Calculations on the point defect As_Si (next to 3 Ge, 3 Mo, 2 Si and 2 W) in WMo3Ge4Si4 in P4mm (on 1 of 8 sublattice sites) with PBE yield a substitution energy of 0.80 eV.

Calculations on the point defect Cl_S (site 2 of 3) in WMoS3Te in P3m1 (on 1 of 12 sublattice sites) with PET-OMAD-S (machine-learned potential) (remark: doubtful: it includes the strain energy of another functional's geometry) yield a substitution energy of 0.78 eV.

With r2SCAN, we obtain for the point defect Se_N (next to 2 Hf and 4 Ti) in Hf3TiC2N2 in P4mm (on 1 of 8 sublattice sites) a substitution energy of 2.82 eV.

With LDA, we obtain for the point defect Zn_Al in aluminum antimonide in P3m1 (on 1 of 18 sublattice sites) (remark: doubtful: it includes the strain energy of another functional's geometry) a substitution energy of 0.68 eV.

With PBE, we obtain for the point defect Tl_Cs in ordered Cs0.5K0.5F in P4/mmm (on 1 of 8 sublattice sites) a substitution energy of 1.69 eV.

With PBE, we obtain for B substituting for N in Ti2CN in R-3m (1 in 7) (remark: doubtful: it includes the strain energy of another functional's geometry) a substitution energy of 2.65 eV.

Calculations on the point defect Cs_Rb in vacancy-ordered double perovskite rubidium hexabromostannate (on 1 of 8 sublattice sites) with r2SCAN yield a substitution energy of -0.22 eV.

Calculations on the point defect F_O (next to 1 Ir and 2 Ti) in titanium iridium oxide TiIrO4 in Pmmm (on 1 of 16 sublattice sites) with SevenNet-l3i5 (machine-learned potential) yield a substitution energy of -0.80 eV.

Calculations on the point defect O_N (3-fold site) in V2SiN2S2 in P-6m2 ((0001) biaxial strain ε∥ = -2.4% (ordered-cell indexing), 1 of 8 sublattice sites) with PBE yield a substitution energy of 0.40 eV.

With PBEsol, we obtain for Al substituting for Si in Pt2Si in I4/mmm (1 in 8) a substitution energy of -0.29 eV.

With MACE-MPA-0 (machine-learned potential), we obtain for O substituting for N (next to 3 Hf and 3 Zr) in HfZrTiN3 in P3m1 (1 in 12) a substitution energy of -1.45 eV.

Calculations on Co substituting for Mn in Ti2MnOs in Fm-3m (1 in 8) with r2SCAN+rVV10 (remark: doubtful: it includes the strain energy of another functional's geometry) yield a substitution energy of -0.48 eV.

Calculations on the point defect Ga_Mg in beryllium magnesium oxide Be3MgO4 in I-42m (on 1 of 8 sublattice sites) with PBE yield a substitution energy of 4.45 eV.

Calculations on the point defect Si_Sn in cassiterite (tin dioxide) (on 1 of 8 sublattice sites) with LDA (remark: doubtful: it includes the strain energy of another functional's geometry) yield a substitution energy of -2.32 eV.

With PBE, we obtain for the point defect Ag_Mg in magnesium cadmium tin oxide MgCdSn2O6 in R3 (on 1 of 4 sublattice sites) a substitution energy of 6.33 eV.

With PET-OMat-S (machine-learned potential), we obtain for the point defect Ti_In (site 3 of 3) in ordered In0.75Ga0.25P in P1 (on 1 of 12 sublattice sites) a substitution energy of -0.38 eV.